| formula | space group | system | functional | remark | result |
|---|---|---|---|---|---|
| intermetallic Ru2PtGa3(010) surface | Cmmm, No. 65 | film thickness 12.7 Å | EV93 | - | density of states within about 0.2 eV of the Fermi level 0.425 states/eV per atom |
| Ti4C2AsP | P-6m2 | (11-20) surface, 6.3 Å film | v2-sregTM | - | density of states within about 0.2 eV of the Fermi level 0.644 states/eV per atom |
| SnTe2 | P-3m1 | - | optB86b-vdW | - | density of states within about 0.2 eV of the Fermi level 0.575 states/eV per atom; mean Fermi velocity 8.765 10⁵ m/s |
| intermetallic Sc5ZrRh6(010) surface | Cmmm, No. 65 | film thickness 6.7 Å | r2SCAN+rVV10 | - | density of states within about 0.2 eV of the Fermi level 0.650 states/eV per atom |
| NbRhNi | Amm2 | (100) surface, 5.8 Å film | DFT (PBEsol) | - | density of states within about 0.2 eV of the Fermi level 0.741 states/eV per atom |
| calcium scandium copper germanide CaScCu2Ge2 | P-3m1, No. 164 | (11-20) surface plane, film thickness 8.4 Å | r2SCAN+SOC | - | density of states within about 0.2 eV of the Fermi level 0.432 states/eV per atom |
| dicopper tin trisulfide | Imm2, No. 44 | - | r2SCAN+SOC | - | density of states within about 0.2 eV of the Fermi level 0.043 states/eV per atom |
| GeSiC | Cm, No. 8 | - | DFT (r2SCAN) | - | density of states within about 0.2 eV of the Fermi level 0.089 states/eV per atom |
| intermetallic TiTcCoSn(110) surface | F-43m, No. 216 | film thickness 8.7 Å | DFT (r2SCAN) | - | density of states within about 0.2 eV of the Fermi level 0.627 states/eV per atom |
| intermetallic Ba3CaMg(010) surface | Cmcm, No. 63 | film thickness 12.1 Å | SCAN+rVV10 | - | density of states within about 0.2 eV of the Fermi level 1.513 states/eV per atom |
| intermetallic Ir2RhCo3(11-20) surface | P3m1, No. 156 | film thickness 7.9 Å | DFT (r2SCAN) | - | density of states within about 0.2 eV of the Fermi level 1.086 states/eV per atom; spin polarisation near the Fermi level -20.61 %; largest spin moment on one atom 2.150 μB |
| intermetallic MgAuZn2(100) surface | I-4m2, No. 119 | film thickness 8.1 Å | HSEsol+SOC | doubtful | density of states within about 0.2 eV of the Fermi level 0.244 states/eV per atom |
| ThCr2Si2-type SrCo2Si2 | I4/mmm | - | DFT (r2SCAN) | - | density of states within about 0.2 eV of the Fermi level 0.339 states/eV per atom |
| intermetallic IrPt2 | - | slab model of the (10-10) surface, t_film ≈ 12 Å, surface ∥ parent {211}_cubic, outermost Pt → Ni | DFT-LDA | - | density of states within about 0.2 eV of the Fermi level 1.605 states/eV per atom; spin polarisation near the Fermi level -9.92 %; largest spin moment on one atom 0.638 μB |
| intermetallic Y2IrGa3(10-10) surface | P6_3/mmc, No. 194 | film thickness 4.7 Å | hybrid DFT (HSE06) | - | density of states within about 0.2 eV of the Fermi level 0.514 states/eV per atom |
| barium platinum arsenide Ba6PtAs2 | C2/m, No. 12 | (010) surface plane, film thickness 9.2 Å | DFT-LDA | - | density of states within about 0.2 eV of the Fermi level 0.721 states/eV per atom |
| CaNiGa2 | Cmcm | (001) surface, 6.9 Å film | optPBE-vdW | doubtful | density of states within about 0.2 eV of the Fermi level 0.523 states/eV per atom |
| intermetallic Mg7Pd2Ag | P3m1, No. 156 | - | vdW-DF-C09 | - | density of states within about 0.2 eV of the Fermi level 0.401 states/eV per atom |
| Pd2AsTe | - | slab model of the (11-20) surface, roughly 8 angstroms thick | HSE12s | - | density of states within about 0.2 eV of the Fermi level 0.358 states/eV per atom |
| intermetallic YSc4Hf(110) surface | Amm2, No. 38 | film thickness 8.3 Å | hybrid DFT (HSE06) | - | density of states within about 0.2 eV of the Fermi level 1.136 states/eV per atom |
| niobium vanadium carbide Nb4VC5 | - | slab model of the (110) surface, t_film ≈ 9 Å, surface ∥ parent {321}_cubic, outermost Nb → Ta | TM | - | density of states within about 0.2 eV of the Fermi level 0.492 states/eV per atom |
| TiTaNb2C3 | R3m | (11-20) surface, 7.8 Å film | DFT (r2SCAN) | - | density of states within about 0.2 eV of the Fermi level 0.547 states/eV per atom |
| yttrium bismuth telluride Y5Bi4Te | I4/m, No. 87 | (110) surface plane, film thickness 13.9 Å | DFT (PBEsol) | - | density of states within about 0.2 eV of the Fermi level 0.261 states/eV per atom |
| HfZr2Rh2NiAl3(010) surface | Amm2, No. 38 | film thickness 18.2 Å | vdW-DF3-opt1 | - | density of states within about 0.2 eV of the Fermi level 0.711 states/eV per atom |
| intermetallic MgRuNiAl | F-43m, No. 216 | - | r2SCAN+rVV10 | - | density of states within about 0.2 eV of the Fermi level 0.359 states/eV per atom; mean Fermi velocity 6.488 10⁵ m/s |
| intermetallic CoPtNi2Al2(110) surface | P4mm, No. 99 | film thickness 8.0 Å | hybrid DFT (HSE06) | - | density of states within about 0.2 eV of the Fermi level 0.338 states/eV per atom; spin polarisation near the Fermi level -4.91 %; largest spin moment on one atom 1.974 μB |
| HfNi2As2 | P-3m1 | (11-20) surface, 7.9 Å film | DFT (r2SCAN) | - | density of states within about 0.2 eV of the Fermi level 0.586 states/eV per atom |
| intermetallic Sc3Ru2Pt | - | slab model of the (101) surface, t_film ≈ 12 Å, surface ∥ parent {310}_cubic, outermost Ru → Rh | DFT (PBEsol) | doubtful | density of states within about 0.2 eV of the Fermi level 0.514 states/eV per atom |
| intermetallic SrIrZn2 | R-3m, No. 166 | - | OFR2 | - | density of states within about 0.2 eV of the Fermi level 0.565 states/eV per atom; mean Fermi velocity 4.248 10⁵ m/s |
| RuPt | P-6m2 | (11-20) surface, 6.9 Å film | DFT-LDA | - | density of states within about 0.2 eV of the Fermi level 1.550 states/eV per atom |
| intermetallic CrCoPt2(100) surface | I4/mmm, No. 139 | film thickness 5.6 Å | DFT-LDA | not the ground state | density of states within about 0.2 eV of the Fermi level 1.846 states/eV per atom; spin polarisation near the Fermi level 10.96 %; largest spin moment on one atom 2.961 μB |
| hafnium cobalt germanide HfCoGe | Pnma, No. 62 | (001) surface plane, film thickness 7.1 Å | HISS | - | density of states within about 0.2 eV of the Fermi level 0.344 states/eV per atom |